Formula; Case; Method; Remark; Result
fluorinated monoclinic HfO2(001), with 7.6 bridging F per nm²; "Si atom (in H6NSi2; bonded to 3 H and N; one of 2 alike) of reacted trisilylamine (split into H6NSi2 (on Hf) and SiH3 (on O)), coverage 0.95 per nm²"; r2SCAN ΔSCF on r2SCAN+rVV10 geometries; "not checked against measurements; one of several forms of this termination; the surface is metastable, as it has a lower form; other products may be lower"; "Si 2p3/2 binding energy shift relative to Si bonded to 3 H and N in gas-phase SiH3(NSi2H6) -0.94 eV; initial-state component of the Si 2p3/2 core-level binding energy shift, referenced to Si bonded to 3 H and N in isolated gas-phase SiH3(NSi2H6) 0.29 eV; final-state (screening) contribution to the Si 2p3/2 core-level shift relative to Si bonded to 3 H and N in gaseous SiH3(NSi2H6) -1.23 eV"
bare cubic TaN(100), distorted; Si atom (bonded to 4 F, and to N and Ta of the surface) of intact adsorbed SiF4, coverage 0.65 per nm²; RPBE ΔSCF on r2SCAN+rVV10 geometries; "not checked against measurements; the thin slab distorts; the surface is metastable, as it has a lower form; partly dissociated, with a bond stretched by over 18%; the slab is probably too thin, so it may be 0.4 eV off"; work-function-corrected Si 2p3/2 binding energy shift vs. Si with 4 bonded F neighbours in SiF4 vapour (Φ of the adsorbate-free surface added) -5.86 eV
clean W(110) surface; Si atom (bonded to 4 Cl) of intact adsorbed SiCl4, coverage 0.88 per nm²; PBEsol ΔSCF on r2SCAN+rVV10 geometries; "not checked against measurements; at best metastable, as a reacted form is lower"; work-function-corrected Si 2p3/2 binding energy shift vs. Si with 4 bonded Cl neighbours in SiCl4 vapour (Φ of the adsorbate-free surface added) -2.09 eV